Simulation summary

Formula, System, Functional, Remark, Result
Pca2₁ ZrO2 with 12.5% La on cation sites and 6.25% F on anion sites, "zero stress, one Zr28La4O60F4 special quasirandom structure (SQS)", DFT (LDA), -, mean static permittivity (at fixed strain) 25.1; static permittivity along the long axis a (at fixed strain) 21.7; static permittivity along b (at fixed strain) 26.1; static permittivity along the polar axis c (at fixed strain) 27.6
tetragonal (P42/nmc) phase of Hf0.5Zr0.5O2 with cation-site V on 12.5% of cation sites and anion-site N on 6.25% of anion sites, "zero stress, one Hf14Zr14V4O60N4 special quasirandom structure (SQS)", DFT-r2SCAN, "the same calculation in r2SCAN+rVV10 missed its lab check; the tetragonal cell is distorted, and is tetragonal only on average", mean static permittivity (at fixed strain) 37.8; lowest principal static permittivity (at fixed strain) 20.4; middle principal static permittivity (at fixed strain) 41.6; highest principal static permittivity (at fixed strain) 51.4
Mo-doped t-HfO2 (P42/nmc) with 6.25% of cation sites substituted and 3.12% of cation sites vacant for charge compensation, "zero stress, one Hf29Mo2O64 special quasirandom structure (SQS)", DFT (LDA), "the same calculation in r2SCAN+rVV10 missed its lab check; the tetragonal cell is distorted, and is tetragonal only on average", mean static permittivity (at fixed strain) 40.3; lowest principal static permittivity (at fixed strain) 24.9; middle principal static permittivity (at fixed strain) 42.4; highest principal static permittivity (at fixed strain) 53.5
polar orthorhombic (Pca21) Hf0.5Zr0.5O2, "(011) film at -1% biaxial strain, one quasi-random Hf16Zr16O64 cell", r²SCAN+rVV10, not checked against measurements, mean static permittivity (at fixed strain) 22.2; static permittivity normal to the film (at fixed strain) 23.9; mean optical permittivity 4.91; static permittivity along the long axis a (at fixed strain) 19.4; static permittivity along b (at fixed strain) 24.3; static permittivity along the polar axis c (at fixed strain) 23.1